1. tetragonal Ag2ZnGeTe4 [I-4], +3.6% shear deformation between [100] and [001]: PBEsol computed band gap 0.00 eV
2. rhombohedral BaCN2 [R-3m], +1% biaxial strain parallel to (0001): rSCAN computed band gap 3.04 eV